* tetragonal CdSn3Mg2O6 in P4mm, tetragonal: MACE-MPA-0 (machine-learned potential) (remark: doubtful: it includes the strain energy of another functional's geometry) formation energy -1.59 eV per atom
* GaInY2N4 in P4/mmm: DFT (LDA) (remark: doubtful: it includes the strain energy of another functional's geometry) formation energy -1.03 eV per atom
* trigonal ordered GaSe0.5S0.5 in P-3m1, trigonal: PET-MAD-S 1.6+D3(BJ) (machine-learned potential) formation energy -0.76 eV per atom
* hexagonal VGa2 in P6_222, hexagonal: optB86b-vdW (remark: doubtful: it includes the strain energy of another functional's geometry) formation energy -0.04 eV per atom